Simulation summary

Within DFT (r2SCAN), diffusion of interstitial Mg in AlTiN2 (#141) (ordered phase of the alloy) (remark: not checked against measurements; a lower, disordered structure isn't counted) is found to have an Em along [001] of 1.55 eV, a barrier to long-range 3D migration of 1.57 eV, a highest saddle-point energy along the Mg diffusion path relative to bulk Mg of 10.11 eV, a relative energy of the true interstitial configuration, referenced to the most stable configuration with the atom on a host site of 1.20 eV and an interstitial migration energy Em along a path that never takes a substitutional site of 0.35 eV.